We ran MACE-MPA-0 (machine-learned potential) on hexagonal tantalum chromium aluminum carbide (Ta2Cr2AlC3) (P6_3/mmc) and found that its incompressibility is 213 GPa.
We ran PET-OMAD-S (machine-learned potential) on orthorhombic WMoRuIr5 intermetallic (Pmm2) and found that its incompressibility is 339 GPa.
When trigonal ytterbium cadmium phosphide (YbCd2P2) (P-3m1) is calculated with r2SCAN, the incompressibility is 65 GPa.
We ran EAM (force field) on TaW7 (Immm) and found that its incompressibility is 292 GPa.
We ran MACE-MPA-0 (machine-learned potential) on orthorhombic Mg5Ir6Al intermetallic (Immm) and found that its incompressibility is 160 GPa.
When Au12InSn2 (I4/m) is calculated with PET-OMAD-S (machine-learned potential), the incompressibility is 131 GPa.
We ran MACE-MPA-0 (machine-learned potential) on ScNi4Zn (F-43m) and found that its incompressibility is 140 GPa.
When cubic tantalum titanium carbide (TaTi3C4) (Pm-3m) (lattice parameters set to Hf3TaC4 values) is calculated with r2SCAN, the incompressibility is 151 GPa.